compound & symmetry & system & experimental value & theory & remark & result \\
\hline
cubic Cu$_{16}$Rh$_4$Ta$_3$Ti & #215 & at 2 GPa & - & PBEsol & - & near-Fermi-level density of states (DOS, window half-width ≈ 0.4 eV) 0.479 states/eV per atom \\
triclinic PS$_2$ScSe$_2$ & #1 & - & - & r2SCAN & doubtful & mean clamped-ion dielectric constant 6.422; orientationally averaged refractive index in the long-wavelength limit 2.534 \\
tetragonal Al$_4$FeSc$_2$Sn$_2$ & #139 & - & - & LDA & - & near-Fermi-level density of states (DOS, window half-width ≈ 0.2 eV) 0.335 states/eV per atom \\
monoclinic elemental sulfur (S) & #14 & +2% biaxial strain in the (010) plane, other dimensions held & unstrained S (native sulfur, Fddd): band gap = 2.6 eV (approximate) & revM06 & - & theoretical band gap E$_g$ 5.0 eV \\